Fe4Zn3 (No. 139) / PBEsol+DMFT / largest lasting moment of a d shell in the paramagnet: 1.384 μB / largest instantaneous moment of a d shell: 2.131 μB / mass enhancement of the quasiparticles: 3.208
Mg2ZrRh (P4mm) / DFT (PBEsol) / formation energy: -0.3 eV per atom
InAl4PAs4 (Cm) / r²SCAN+D4 / computed widest gap near the Fermi level: 1.691 eV / computed gap between filled and empty levels: 1.691 eV
BaSrGe2 (Pmc21), Rb substituting for Ba, 1 in 8 / HSE06 hybrid DFT / density of states within about 0.4 eV of the Fermi level: 0.240 states/eV per atom
Fe3Al4 (C2/m), Au substituting for Fe (next to 8 Al and 4 Fe), 11.1% Au / HISS / density of states within about 0.4 eV of the Fermi level: 0.203 states/eV per atom / spin polarisation near the Fermi level: -19.32 % / net spin moment of the cell: 17.7 μB / largest spin moment on one atom: 2.764 μB
ZrNb3CN3 (P3m1), neutral C vacancy, 32-atom cell / DFT (PBEsol) / density of states within about 0.4 eV of the Fermi level: 0.376 states/eV per atom
ScInAl, (11-20)-cut slab, ca. 14 Å thick, outermost aluminum exchanged for gallium / DFT-LDA / density of states within about 0.2 eV of the Fermi level: 0.531 states/eV per atom
SrZrGeO5 (No. 15), Sn_Zr, sublattice concentration 1/4 / MACE-MPA-0 (machine-learned potential) / substitution energy: 5.1 eV
K4BeP2 (No. 166), (11-20) face, 8.3 Å thick / DFT (PBEsol) / electron affinity: 2.4 eV
ZrPtGa2 (No. 62), (001) face, 19.7 Å thick / r²SCAN+SOC / density of states within about 0.2 eV of the Fermi level: 0.364 states/eV per atom
CdMn2Br6 (P-31m), sheet, 1 layer / rVV10 / largest spin moment on one atom: 4.524 μB
HfCr6P4 (No. 187), As_P (6-fold site), sublattice concentration 1/12 / PET-OMat-S (machine-learned potential) (remark: doubtful: it relaxed to a cell whose proportions differ from the given one's by over 8%) / substitution energy: 1.1 eV
Mo3Ir (Pm-3n) / mBEEF / density of states within about 0.4 eV of the Fermi level: 1.079 states/eV per atom
Ag3SiTe4 (No. 121) / DFT (PBEsol) / bulk modulus: 52 GPa
RbTiSe2 (No. 15) / r²SCAN+rVV10 / largest spin moment on one atom: 0.855 μB
Ba3Pt7Sn2 (No. 12), neutral C_i, periodic cell with 36 atoms / r2SCAN meta-GGA / density of states within about 0.4 eV of the Fermi level: 0.365 states/eV per atom